Measurements on CdTe (cubic, F-43m) find an electron affinity of 4.28 eV. At the r²SCAN level, the (010) surface of CdTe (Pbca) (13.8 Å film) shows a CBM depth below vacuum of 3.78 eV.